First-principles data

GGA-PBEsol run on α-cristobalite SiO2(101) with 4.9 Si-CH3 per nm², band of the antisymmetric deformation of CH3 bonded to Si (16 modes per cell), supercell cross-section 1.6 nm² (remark: such values missed their lab check in r2SCAN+rVV10) finished: intensity-weighted mean harmonic frequency = 1366 1/cm